{"compound": "Ca5Sn3O", "space_group": "I4/mcm", "system": "(100) surface", "method": "DFT-r2SCAN", "surface formation energy [J m⁻²]": 0.7}
{"compound": "RhSbAs", "space_group": "P21/c", "system": "(001) slab", "method": "r²SCAN+rVV10", "surface formation energy [J m⁻²]": 1.3}
{"compound": "α-PbO2-type magnesium dihydride", "system": "(010) slab", "method": "r²SCAN+rVV10", "surface formation energy [J m⁻²]": 0.7}
{"compound": "TlICl4", "space_group": "Fddd", "system": "(010) slab", "method": "DFT-r2SCAN", "surface formation energy [J m⁻²]": 0.1}
{"compound": "Zr2Se", "space_group": "P63/mmc", "system": "(10-12) slab", "method": "DFT-r2SCAN", "surface formation energy [J m⁻²]": 1.5}
{"compound": "Hg4BeSe5", "space_group": "I-4", "system": "(210) slab", "method": "r²SCAN+rVV10", "surface formation energy [J m⁻²]": 0.4}
{"compound": "β-gallium sesquiselenide", "system": "(13-3) slab", "method": "DFT-r2SCAN", "surface formation energy [J m⁻²]": 0.5}
{"compound": "SrCu4Si2", "space_group": "Cmmm", "system": "(041) surface", "method": "DFT-r2SCAN", "surface formation energy [J m⁻²]": 1.0}
{"compound": "PbAu2F8", "space_group": "P-1", "system": "(001) slab", "method": "r²SCAN+rVV10", "surface formation energy [J m⁻²]": 0.4}
{"compound": "Rb2SiP2", "space_group": "Ibam", "system": "(110) slab", "method": "r²SCAN+rVV10", "surface formation energy [J m⁻²]": 0.3}
{"compound": "Sm3MnAlS7", "space_group": "P63", "system": "(20-21) surface", "method": "DFT-r2SCAN", "surface formation energy [J m⁻²]": 0.7}
{"compound": "delta-tungsten mononitride", "system": "(10-11) slab", "method": "DFT-PBEsol", "surface formation energy [J m⁻²]": 1.8}
{"compound": "Sc3Pd4Ge4", "space_group": "Immm", "system": "(001) slab", "method": "r²SCAN+rVV10", "surface formation energy [J m⁻²]": 1.6}
{"compound": "CdTeO4 (cadmium tellurate)", "space_group": "Pbcn", "system": "(111) slab", "method": "DFT-r2SCAN", "surface formation energy [J m⁻²]": 0.8}
{"compound": "alpha2-trititanium aluminide", "system": "(10-10) slab", "method": "DFT-r2SCAN", "surface formation energy [J m⁻²]": 2.2}
{"compound": "Rb3NaTe2", "space_group": "Pmn21", "system": "(010) slab", "method": "DFT-r2SCAN", "surface formation energy [J m⁻²]": 0.2}
{"compound": "BaCuTeF", "space_group": "P4/nmm", "system": "(102) slab", "method": "DFT-r2SCAN", "surface formation energy [J m⁻²]": 0.4}
{"compound": "α-PbO2-type titanium(IV) oxide", "system": "(221) slab", "method": "DFT-r2SCAN", "surface formation energy [J m⁻²]": 1.2, "experimental value": "TiO2 (rutile, P42/mnm): mean surface energy 2.2 J/m² (surface enthalpy)"}
{"compound": "FePt5", "space_group": "Cmmm", "system": "(151) slab", "method": "DFT-r2SCAN", "surface formation energy [J m⁻²]": 2.0}
{"compound": "Sn2Te3", "space_group": "Pnma", "system": "(102) slab", "method": "r²SCAN+rVV10", "surface formation energy [J m⁻²]": 0.3}
{"compound": "AgHg2BSe4", "space_group": "I-4", "system": "(103) surface", "method": "DFT-r2SCAN", "surface formation energy [J m⁻²]": 0.2}
{"compound": "GdInO3", "space_group": "P63cm", "system": "(21-30) surface", "method": "DFT-r2SCAN", "surface formation energy [J m⁻²]": 1.1}
{"compound": "ErAsTe", "space_group": "Pnma", "system": "(102) slab", "method": "r²SCAN+rVV10", "surface formation energy [J m⁻²]": 0.9}
{"compound": "Ba(BF4)F", "space_group": "P21/m", "system": "(11-1) surface", "method": "DFT-r2SCAN", "surface formation energy [J m⁻²]": 0.3}
{"compound": "CaTi2SnO6", "space_group": "Amm2", "system": "(100) slab", "method": "r²SCAN+rVV10", "surface formation energy [J m⁻²]": 1.1}
{"compound": "In2HfO5", "space_group": "Pnma", "system": "(013) slab", "method": "DFT-r2SCAN", "surface formation energy [J m⁻²]": 0.8}
{"compound": "MgNbAg", "space_group": "P4/nmm", "system": "(001) surface", "method": "DFT-r2SCAN", "surface formation energy [J m⁻²]": 0.8}
{"compound": "Li2MgSi", "space_group": "P-43m", "system": "(111) surface", "method": "DFT-r2SCAN", "remark": "may be polar", "surface formation energy [J m⁻²]": 0.8}
{"compound": "TaMn3", "space_group": "Fm-3m", "system": "(100) slab", "method": "DFT-r2SCAN", "surface formation energy [J m⁻²]": 2.0}
{"compound": "BaZnSn3", "space_group": "I4mm", "system": "(100) slab", "method": "DFT-r2SCAN", "surface formation energy [J m⁻²]": 0.4}
{"compound": "BS (boron monosulfide)", "space_group": "R3m", "system": "(01-18) slab", "method": "r²SCAN+rVV10", "remark": "may be polar", "surface formation energy [J m⁻²]": 1.0}
{"compound": "Mn3CrSe6", "space_group": "R-3", "system": "(11-23) slab", "method": "DFT-r2SCAN", "remark": "perhaps lowered by a distortion", "surface formation energy [J m⁻²]": 0.4}